hybrid DFT (HSE06) run on ordered In0.75Al0.25Sb(101) (I-42m, #121), half a layer of Sb termination above In, from the bulk band edges finished: E_vac − E_CBM = 3.72 eV
hybrid DFT (HSE06) run on Mg3Nb2O8(110) (C2/m, #12), half a layer of Mg termination above O, O, Mg and Nb, from the bulk band edges finished: E_vac − E_CBM = 1.08 eV
hybrid DFT (HSE06) run on rutile GeO2 (P42/mnm), As on Ge's site next to As on Ge's site finished: pair binding energy for Fermi energy at the valence band edge (> 0 is attractive) = -0.33 eV, pair binding energy for Fermi energy at mid-gap (> 0 is attractive) = -0.33 eV, pair binding energy for Fermi energy at the conduction band edge (> 0 is attractive) = 0.39 eV, pair binding energy for neutral defects (> 0 is attractive) = 0.91 eV
r²SCAN with HSE06 band edges run on Y3BiO3 (C2/m, #12), Cr at the Y position, Wyckoff position 4i (0.13, 0, 0.9) (remark: further charges may be stable) finished: unpaired-spin count for q = -1 = 4, unpaired-spin count for q = -2 = 5
hybrid DFT (HSE06) run on W2O3(PO4)2 (Pnma, #62), Sb at the W position, on the 4c site with fractional coordinates (0.2, 0.25, 0.6) finished: E(+/0) - E_VBM = 1.33 eV, E_CBM - E(+/0) = 2.63 eV, E(0/-) - E_VBM = 2.85 eV, E_CBM - E(0/-) = 1.11 eV
r²SCAN with HSE06 band edges run on AgHg2AlS4 (I-42m, #121), Mg at the Al position, Δμ at the growth limit of lowest defect ΔHf finished: formation energy at the VBM for charge state +1 = 0.92 eV, formation energy at the VBM for charge state 0 = 1.32 eV, formation energy at the VBM for charge state -1 = 1.47 eV
DFT (r2SCAN) run on BaCo2Ge2 (I4/mmm), (101) surface, ending in half a plane of Ba over Co finished: outward displacement of the outermost Ba atoms relative to the slab centre = -0.18 Å
DFT (r2SCAN) run on calcium zirconate (CaZrO3) (R-3, #148), (10-14) surface, O termination above 2 O, from the bulk band edges finished: E_vac − E_CBM = 1.46 eV
hybrid DFT (HSE06) run on bixbyite scandium oxide, Mg-vacancy pair (Mg_{Sc}–v_{Sc}) (remark: Mg_Sc–v_Sc(+1) can rearrange into a lower defect; the host may rearrange around Mg_Sc–v_Sc(+1)) finished: E(+/0) - E_VBM = 0.84 eV, E_CBM - E(+/0) = 4.85 eV
r²SCAN+rVV10 run on ordered GeSe0.5S1.5(20-1) (Cm, #8), S termination above Se and, on the other side, S termination above S and 2 Ge finished: average surface energy = 0.12 J/m², isotropic part of the mean tensile surface stress = -0.1 N/m
DFT (r2SCAN) run on La2Rh3Sn5 (Ibam, #72), dilute Cu solute (remark: it replaces Rh; with a chemical potential of -0.9 eV for the replaced atom) finished: enthalpy of solution from the pure element = -0.05 eV
DFT (r2SCAN) run on RhAsO4 (I41md), (101) surface, ending in half a plane of As over O finished: average surface energy = 1.12 J/m², isotropic part of the mean tensile surface stress = 0.1 N/m